- cubic Ti2MoPd in Fm-3m: r²SCAN+SOC formation energy -0.41 eV/atom
- monoclinic PdGa3Sn in P21/m: HSE06 (remark: doubtful: it includes the strain energy of another functional's geometry) formation energy -0.28 eV/atom
- tetragonal Ba2Zn3In4Sn in P-4m2: PBEsol formation energy -0.36 eV/atom
- monoclinic Ca2ZnNAs in P21/m: N12 (remark: doubtful: it includes the strain energy of another functional's geometry) formation energy -0.69 eV/atom
- trigonal Ac2SiBr2 in P-3m1: N12 (remark: doubtful: it includes the strain energy of another functional's geometry) formation energy -1.33 eV/atom
- triclinic Sb4O7 in P-1: GAM (remark: doubtful: it includes the strain energy of another functional's geometry) formation energy -1.23 eV/atom
- AgSbGa2S5 in P3m1, sheet, 1 layer: PET-OMat-S+D3(BJ) (machine-learned potential) formation energy -0.44 eV/atom
- cubic ZnInSn in F-43m: WC (remark: doubtful: it includes the strain energy of another functional's geometry) formation energy 0.05 eV/atom